| formula | symmetry | system | theory | ΔE_N (RPBE) [eV] |
|---|---|---|---|---|
| trigonal Co$_5$Fe | P$\bar{3}$m1 | (01$\bar{1}$2) surface | RPBE | -0.46 |
| orthorhombic GaSmSb$_2$ | C222$_1$ | (131) surface | RPBE | 0.53 |